Calculated properties

Formula  System  Functional  Remark  net Si atom uptake per ALD cycle at 100 °C [atoms/nm²]  net Ti atom uptake per ALD cycle at 100 °C [atoms/nm²]
TiSi2 growth on the Si-terminated (111) surface of C54-phase TiSi2 by thermal ALD (TiF4 first, SiH4 second)  doses: 10 Pa for 2 s then 100 Pa for 10 s, with 5 s purges  a mean-field microkinetic model on r2SCAN+rVV10//rev-vdW-DF2 (worse than guessing on published processes)  this model missed its lab check; some by-products' volatility is assumed; saturation is unsure, as dense layers rebuild the surface; no growth of TiSi2; that may be false, as this functional puts deposition too far uphill; not yet steady  0.00  0.00